We ran HISS on Cu_Hf in monoclinic hafnia (P2_1/c) (total spin moment of 2 μB in the +1 charge state and 1 μB in the 0 charge state) (remark: the same atoms are lower as another defect; the spin is unsure) and found that its mass-weighted displacement ΔQ between the charge states (+1/0) is 3.34 amu^½ Å and its largest displacement of an atom between the charge states (+1/0) is 0.18 Å.
We ran r2SCAN+rVV10 on the band of the Al-N stretch of NH2 bonded to Al (mixed with the motion of the slab's own bonds; one mode per cell) at the reacting site after the step N-H* + MoO2Cl2 → N-MoO2Cl* + HCl on AlN(10-10) passivated with one NH2 group on every outermost Al and one H atom on every outermost N (cell area 0.9 nm²) (remark: the product may have lower forms) and found that its mean length of the stretching bonds is 1.824 Å, its Cartesian force constant between the bond's two atoms (along the bond) is 15.8 eV/Å² and its share of the named motion in the band is 54 %.
When an O atom (bonded to 1 In and 2 Ga at 1.86 to 2.12 Å) in melt-quenched amorphous InGaZnO4 (quench rate 3 K/ps) (defect-free quenched configuration #3) is calculated with HSE06 on r2SCAN geometries (remark: such values missed their lab check; a learned potential made the glass), the quadrupole coupling C_Q of ¹⁷O is 5.16 MHz.
We ran r2SCAN+rVV10 on the reaction SiH4(g) → SiH3* + H* (dissociative adsorption) at the two atoms of the upper terrace's last dimer (bare Si and bare Si) on Si(001)-(2×1) with SB steps having rebonded edges and H passivation away from the reaction site (4.73 nm² surface cell) and found that its Si-Si distance at the transition state (a bond that the reaction forms) is 2.93 Å, its H-Si distance at the transition state (a bond that the reaction forms) is 1.64 Å, its Si-H distance at the transition state (a bond that the reaction breaks) is 1.66 Å and its lower bound on the transition state's imaginary frequency is 150 cm-1.
We ran harmonic transition-state theory on optB88-vdW//rev-vdW-DF2 on the reaction AlCpI* → Al(Cp)* + I* on Al/Sc-terminated Al3Sc(111) (remark: the same calculation in rev-vdW-DF2 missed its lab check on barriers) and found that its log10 of the forward rate constant in s⁻¹ (200 °C) is 12.2, its log10 of the forward rate constant in s⁻¹ (300 °C) is 12.2, its log10 of the forward rate constant in s⁻¹ (400 °C) is 12.2 and its log10 of the backward rate constant in s⁻¹ (300 °C, per site at unit coverages) is 10.9.
We ran ωB97X-D3(BJ) on the precursor complex for the gas-phase RhCl(CO)2 + SiF2 → Rh(SiClF2)(CO)2 insertion (spin singlet) and found that its entropy at 298 K and 1 bar relative to the separated reactants is -174.4 J/(mol K) and its total Hirshfeld charge on the first reactant's atoms is -0.06 e.
When Al at the coincidence boundary between Cu (111) and Mo (110) (1 solute per 1.11 nm², 10:8 surface unit cell match, twist angle 5.3°, Mo strain 0.3% and -1.7%) is calculated with DFT-r2SCAN (remark: this method missed its lab check; an idealized interface, with no sites tried inside the Mo; the conductor would break within itself first), the Rice-Wang change in the work of separation per solute atom (negative if embrittling) (solute on the Cu fracture surface) is 0.05 eV and the change in the work of separation per area (solute on the Cu fracture surface) is 0.01 J/m².
We ran DD-PBE0 on HSE06 geometries on the O_N–F_i pair in gallium nitride (charge +1, spin 1/2, about C1 symmetry, nucleus: F with 1 Ga at 1.84 Å, part of the defect, 2.18 Å from the atom with the most spin) (remark: this charge is never the stable one) and found that its isotropic ¹⁹F hyperfine coupling a is 289 MHz, its axial ¹⁹F hyperfine coupling b (A∥ = a + 2b) is 122 MHz and its net spin on the atom (in its Voronoi cell) is 0.063 electrons.
When (2,4-dimethylpentadienyl)(ethylcyclopentadienyl)ruthenium adsorbed on a full inhibitor layer of acetic acid (bound by AcOH + NH2* → C2H3O2* + NH3; 4.3 per nm²) on amorphous Si3N4 with 4.3 NH2 and 4.3 NH per nm² (1.16 nm² cell) is calculated with transition-state theory on rev-vdW-DF2//r2SCAN+rVV10 (remark: not checked against measurements; one patch of a glass that a learned potential made; the slab has a lower form; with estimated vibrations), the Arrhenius activation energy of molecular desorption (250 °C) is 0.73 eV, the log10 of the rate constant of molecular desorption in s⁻¹ (150 °C) is 10.1, the log10 of the rate constant of molecular desorption in s⁻¹ (250 °C) is 11.8 and the log10 of the rate constant of molecular desorption in s⁻¹ (350 °C) is 13.0.
We ran transition-state theory on r2SCAN+rVV10 on the reaction Si-N + CH3OH → Si-OCH3 + H-N of one molecule with one Si-N bond in hydrogenated amorphous silicon carbonitride (SiCN:H) with 39% H (modelled as Si36N22C28H54) (at one 1.77 Å bond picked for a low transition state, with the attacked Si bonded to 2 N and 2 C, and the leaving N to 1 H and 2 Si at angles of 116° and 118° to the bond) (remark: not checked against measurements; the glass is a bond-switching model; the attacked bond doesn't fully break; no tunnelling or back reaction) and found that its log10 of the prefactor in s⁻¹ (including the zero-point term, 900 °C) is 11.6.
We ran RPBE//rev-vdW-DF2 on the reaction Al(acac)(CH3)2* → Al(CH3)2* + acac* on Al-terminated RuAl(100) (acac: acetylacetonate) (remark: this method puts whole depositions too far uphill) and found that its reaction energy (each species adsorbed separately) is 1.30 eV.
When the gas-phase reaction Mg(acac)2(py) → Mg(acac)2 + pyridine (acac: acetylacetonato, py: pyridine) is calculated with PBE0-D3(BJ), the Mg-N distance to the leaving ligand in the reactant is 2.200 Å, the total Wiberg-Mayer bond order to the leaving ligand is 0.14, the relaxed force constant of the bond that breaks is 69 N/m, the Bader charge on the leaving ligand in the reactant is 0.02 e and the electronic dissociation energy to unrelaxed fragments is 115 kJ/mol.